Calculated properties

Sc5PTe5 (C2/m, no. 12); r2SCAN+rVV10; σ_abs/V for a small spherical nanoparticle in water at λ = 400–700 nm 11 μm²/μm³; σ_abs/V for a small spherical nanoparticle in water at λ = 700–1350 nm 6.9 μm²/μm³
LaRuPN (P4/nmm, no. 129); DFT (r2SCAN); σ_abs/V for a small spherical nanoparticle in water at λ = 400–700 nm 9.8 μm²/μm³; σ_abs/V for a small spherical nanoparticle in water at λ = 700–1350 nm 7.6 μm²/μm³
La2Ni3IrSi4 (P4mm); DFT (r2SCAN); σ_abs/V for a small spherical nanoparticle in water at λ = 400–700 nm 21 μm²/μm³; σ_abs/V for a small spherical nanoparticle in water at λ = 700–1350 nm 6.9 μm²/μm³
Ba2Pd2Ag15 (R-3m, no. 166); DFT (r2SCAN); σ_abs/V for a small spherical nanoparticle in water at λ = 400–700 nm 33 μm²/μm³; σ_abs/V for a small spherical nanoparticle in water at λ = 700–1350 nm 4.0 μm²/μm³
ZrVMo (Imma); DFT (r2SCAN); σ_abs/V for a small spherical nanoparticle in water at λ = 400–700 nm 9.7 μm²/μm³; σ_abs/V for a small spherical nanoparticle in water at λ = 700–1350 nm 3.3 μm²/μm³
BaCu2Zn3 (P6/mmm, no. 191); DFT (r2SCAN); σ_abs/V for a small spherical nanoparticle in water at λ = 400–700 nm 23 μm²/μm³; σ_abs/V for a small spherical nanoparticle in water at λ = 700–1350 nm 3.6 μm²/μm³
Sr2AgSi3 (Fmmm, no. 69); DFT (r2SCAN); σ_abs/V for a small spherical nanoparticle in water at λ = 400–700 nm 10 μm²/μm³; σ_abs/V for a small spherical nanoparticle in water at λ = 700–1350 nm 6.0 μm²/μm³
Zn5GaAl6 (C2/m, no. 12); DFT (r2SCAN); σ_abs/V for a small spherical nanoparticle in water at λ = 400–700 nm 4.1 μm²/μm³; σ_abs/V for a small spherical nanoparticle in water at λ = 700–1350 nm 1.3 μm²/μm³
NiGe4 (P4/mmm, no. 123); r2SCAN+rVV10; σ_abs/V for a small spherical nanoparticle in water at λ = 400–700 nm 11 μm²/μm³; σ_abs/V for a small spherical nanoparticle in water at λ = 700–1350 nm 3.1 μm²/μm³
Fe2RhPd (P4/mmm); DFT (r2SCAN); σ_abs/V for a small spherical nanoparticle in water at λ = 400–700 nm 12 μm²/μm³; σ_abs/V for a small spherical nanoparticle in water at λ = 700–1350 nm 5.0 μm²/μm³
Sc3Cu4Zn2 (C2/m, no. 12); DFT (r2SCAN); σ_abs/V for a small spherical nanoparticle in water at λ = 400–700 nm 24 μm²/μm³; σ_abs/V for a small spherical nanoparticle in water at λ = 700–1350 nm 4.3 μm²/μm³
Y6Ru5Rh (Immm, no. 71); DFT (r2SCAN); σ_abs/V for a small spherical nanoparticle in water at λ = 400–700 nm 20 μm²/μm³; σ_abs/V for a small spherical nanoparticle in water at λ = 700–1350 nm 8.2 μm²/μm³